Na3As-type Na3P, (0001) face, 13.3 Å thick layer; GGA-PBE; average nearest-neighbor distance ⟨dNN⟩: 2.900 Å; geometric slab thickness excluding atomic radii: 11.69 Å; shortest interatomic distance d_min: 2.869 Å
C2 Hf1 Si1 (space group P6_3mc, no. 186), (11-20) face, 8.4 Å thick layer; GGA-PBEsol; average nearest-neighbor distance ⟨dNN⟩: 1.908 Å; geometric slab thickness excluding atomic radii: 7.045 Å; shortest interatomic distance d_min: 1.789 Å
anti-CdI2-type Ag2F, (11-20) face, 6.1 Å thick layer; GGA-PBE; average nearest-neighbor distance ⟨dNN⟩: 2.454 Å; geometric slab thickness excluding atomic radii: 4.582 Å; shortest interatomic distance d_min: 2.446 Å
Heusler Co2MnGa, (110) face, 6.1 Å thick layer; GGA-PBE; average nearest-neighbor distance ⟨dNN⟩: 2.421 Å; geometric slab thickness excluding atomic radii: 4.327 Å; shortest interatomic distance d_min: 2.370 Å
N1 Nb1, (10-10)-oriented slab, ≈8 Å thick, Nb → Ta substitution at the outermost Nb sites; GGA-PBE; average nearest-neighbor distance ⟨dNN⟩: 2.148 Å; out-of-plane distance between the outermost atoms: 6.442 Å; nearest-neighbour separation between a substitutional atom and the host film: 2.114 Å
La1 O4 Ta1 (space group I-4m2, no. 119), (100) face, 8.0 Å thick layer; GGA-PBEsol; average nearest-neighbor distance ⟨dNN⟩: 1.991 Å; geometric slab thickness excluding atomic radii: 6.931 Å; shortest interatomic distance d_min: 1.816 Å
delafossite CuInO2, (11-20) face, 8.4 Å thick layer; GGA-PBE; average nearest-neighbor distance ⟨dNN⟩: 1.922 Å; geometric slab thickness excluding atomic radii: 6.710 Å; shortest interatomic distance d_min: 1.831 Å
O2 Ti1, (100)-oriented slab, ≈9 Å thick, O → Se substitution at the outermost O sites; GGA-PBE; average nearest-neighbor distance ⟨dNN⟩: 2.013 Å; out-of-plane distance between the outermost atoms: 10.43 Å; nearest-neighbour separation between a substitutional atom and the host film: 2.511 Å
C5 Hf1 Nb2 Ta2 (space group Imm2, no. 44), (010) face, 4.5 Å thick layer; GGA-PBEsol; average nearest-neighbor distance ⟨dNN⟩: 2.148 Å; geometric slab thickness excluding atomic radii: 2.444 Å; shortest interatomic distance d_min: 2.106 Å
Hg1 Te2 Zn1 (space group P3m1, no. 156), (11-20) face, 4.4 Å thick layer; GGA-PBEsol; average nearest-neighbor distance ⟨dNN⟩: 2.605 Å; geometric slab thickness excluding atomic radii: 2.910 Å; shortest interatomic distance d_min: 2.559 Å
GaAl2P3 (space group Imm2), (010) surface, 5.8 Å film; GGA-PBEsol; average nearest-neighbor distance ⟨dNN⟩: 2.343 Å; geometric slab thickness excluding atomic radii: 4.263 Å; shortest interatomic distance d_min: 2.325 Å
4H-PbI2 (space group P63mc), sheet, 2 layers; PBE+D3(BJ); average nearest-neighbor distance ⟨dNN⟩: 3.242 Å; out-of-plane distance between the outermost atoms: 10.83 Å; mean interlayer spacing ⟨d⟩: 7.032 Å
Cu1 O2 Sn1 (space group P4mm, no. 99), two-dimensional structure, N = 3 layers; PBE+D3(BJ); average nearest-neighbor distance ⟨dNN⟩: 2.026 Å; out-of-plane distance between the outermost atoms: 10.20 Å; mean interlayer spacing ⟨d⟩: 4.325 Å
monoclinic InGaO3 (space group C2/m), (100) surface, 6.3 Å film; GGA-PBEsol; average nearest-neighbor distance ⟨dNN⟩: 1.913 Å; geometric slab thickness excluding atomic radii: 4.285 Å; shortest interatomic distance d_min: 1.849 Å
Ca1 Mg1, (11-20)-oriented slab, thickness ≈ 7 Å, indexed as {110} in the underlying cubic cell, La substituted for the outermost Ca; GGA-PBE; average nearest-neighbor distance ⟨dNN⟩: 3.352 Å; out-of-plane distance between the outermost atoms: 5.702 Å; nearest-neighbour separation between a substitutional atom and the host film: 3.492 Å
Hg5 Se2 Te3 (space group R3m, no. 160), (11-20) face, 4.5 Å thick layer; GGA-PBEsol; average nearest-neighbor distance ⟨dNN⟩: 2.655 Å; geometric slab thickness excluding atomic radii: 2.965 Å; shortest interatomic distance d_min: 2.578 Å
Al1 N1 (space group F-43m, no. 216), (110) face, 9.3 Å thick layer; r²SCAN; average nearest-neighbor distance ⟨dNN⟩: 1.840 Å; geometric slab thickness excluding atomic radii: 7.683 Å; shortest interatomic distance d_min: 1.779 Å
Ba1 O6 Pb1 Sn2 (space group I-42m, no. 121), (100) face, 11.7 Å thick layer; GGA-PBE; average nearest-neighbor distance ⟨dNN⟩: 2.166 Å; geometric slab thickness excluding atomic radii: 11.04 Å; shortest interatomic distance d_min: 1.971 Å
C (space group Fmmm), sheet, 3 layers; rev-vdW-DF2; average nearest-neighbor distance ⟨dNN⟩: 1.425 Å; out-of-plane distance between the outermost atoms: 6.767 Å; mean interlayer spacing ⟨d⟩: 3.384 Å
Si6 V1 W2 (space group C2/m, no. 12), (010) face, 9.0 Å thick layer; GGA-PBEsol; average nearest-neighbor distance ⟨dNN⟩: 2.517 Å; geometric slab thickness excluding atomic radii: 6.863 Å; shortest interatomic distance d_min: 2.486 Å
Ga1 In2 P1 Sb2 (space group Imm2, no. 44), (010) face, 20.0 Å thick layer; GGA-PBE; average nearest-neighbor distance ⟨dNN⟩: 2.610 Å; geometric slab thickness excluding atomic radii: 18.19 Å; shortest interatomic distance d_min: 2.527 Å
Cd2 Mg1 O3 (space group P3m1, no. 156), (11-20) face, 8.7 Å thick layer; GGA-PBE; average nearest-neighbor distance ⟨dNN⟩: 2.053 Å; geometric slab thickness excluding atomic radii: 7.348 Å; shortest interatomic distance d_min: 1.892 Å
Pd1 S3 Se2 Ta2 Te1, two-dimensional structure; GGA-PBE; average nearest-neighbor distance ⟨dNN⟩: 2.480 Å; out-of-plane distance between the outermost atoms: 4.056 Å; lattice constant a: 3.341 Å; b lattice parameter: 18.73 Å; mean bond length at the Se site for 3-fold coordination: 2.640 Å; mean bond length at the Te site for 3-fold coordination: 2.786 Å
Al6 Nb1 Ta1 (space group C2/m, no. 12), (010) face, 3.8 Å thick layer; GGA-PBEsol; average nearest-neighbor distance ⟨dNN⟩: 2.648 Å; geometric slab thickness excluding atomic radii: 1.922 Å; shortest interatomic distance d_min: 2.618 Å